Simulation summary

At the EAM (force field) level, PdPtFe6 (P-6m2) shows a lowest zone-centre optic mode frequency (negative when imaginary) of 75.09 cm⁻¹.

According to PBEsol, Ir2PtNi (Cmcm) has a lowest zone-centre optic mode frequency (negative when imaginary) of 96.84 cm⁻¹.

At the SevenNet-l3i5 (machine-learned potential) level, RuCsRb2F6 (Fm-3m) shows a lowest zone-centre optic mode frequency (negative when imaginary) of -82.60 cm⁻¹.

According to SevenNet-l3i5 (machine-learned potential), SnCa4GeSe6 (C2/m) has a lowest zone-centre optic mode frequency (negative when imaginary) of -66.46 cm⁻¹.

According to PET-OMat-S (machine-learned potential), CuPtW (I4mm) has a lowest zone-centre optic mode frequency (negative when imaginary) of 138.9 cm⁻¹.

At the PBEsol level, CsPH (P1) shows a lowest zone-centre optic mode frequency (negative when imaginary) of 51.65 cm⁻¹.

At the MACE-MPA-0 (machine-learned potential) level, Hf2TaTiCr8 (P-4m2) shows a lowest zone-centre optic mode frequency (negative when imaginary) of 90.49 cm⁻¹.

According to PBEsol, GaAgMg2SeO3 (Cm) has a lowest zone-centre optic mode frequency (negative when imaginary) of 73.96 cm⁻¹.